## amorphous indium-zinc oxide (1:3 In:Zn), O atom (bonded to 2 In and 2 Zn; 3.38 Å from the defect) at an O vacancy (charge +2; the missing O was bonded to 3 In and 1 Zn; nearest metals In at 2.0 Å, Zn at 2.3 Å, In at 2.4 Å, In at 2.7 Å and In at 3.5 Å)
r²SCAN results
remark: not checked against measurements; a learned potential made the glass; includes a lasting rearrangement of the glass; without the cell's charged background, about 0.2 eV higher per unit of positive charge; with the core hole its sign may differ
initial-state O 1s binding-energy shift (relative to its element's mean in the defect-free film): 0.04 eV
initial-state O 1s binding-energy shift (relative to the same atom without the defect): -0.01 eV

## zinc-blende-type GaN alloyed with Li and Si at cation fractions of 8.33% and 16.7%, respectively, zero stress, one Ga₃₆Si₈Li₄N₄₈ special quasirandom structure (SQS)
HSE06 on r²SCAN+rVV10 geometries results
remark: not checked against measurements
energy relative to the wurtzite phase: 59.4 meV per formula unit